DFT results

According to r²SCAN+rVV10, Sn(100) deposited on ZnTiO₃(101̄4) (ilmenite type) has an interfacial distance of 2.13 angstrom.
According to r²SCAN+rVV10, Ag(111) deposited on SnO₂(110) (rutile type) has an interfacial distance of 1.83 angstrom.
At the r²SCAN+rVV10 level, W(110) deposited on AlF₃(101̄0) (rhombohedral trifluoride type) shows an interfacial distance of 2.11 angstrom.
At the r²SCAN+rVV10 level, Tl(0001) deposited on La₂O₃(0001) (A-type sesquioxide type) shows an interfacial distance of 2.86 angstrom.